[transition-state theory on optB88-vdW//r²SCAN+rVV10 (no better than guessing on published processes)] bare Ru(0001) surface versus a methylated amorphous SiO2 surface used to model SiOCH, with 2.8 Si-CH3 and 1.4 OH per nm², initial uptake of tricarbonyl(trimethylenemethane)ruthenium after the inhibitor iodoethane (100 Pa; a full layer wherever it stays), precursor partial pressure 10 Pa (remark: r2SCAN+rVV10 missed its lab check on sticking probabilities; first steps on ideal surfaces, not a film's selectivity; one patch of a glass that a learned potential made; the limits are for a further step that takes 1 s or no time; the slab may have a lower form; this approach missed its lab check on selectivity; uptake on Ru(0001) is rough; uptake on SiOCH may be too low): lower bound on the base-10 logarithm of the uptake rate on Ru(0001) relative to SiOCH at 250 °C = -2.5, lower bound on the base-10 logarithm of the uptake rate on Ru(0001) relative to SiOCH at 350 °C = -3.9, upper limit of the log10 uptake-rate ratio Ru(0001)/SiOCH at 250 °C = -0.9, upper limit of the log10 uptake-rate ratio Ru(0001)/SiOCH at 350 °C = 1.8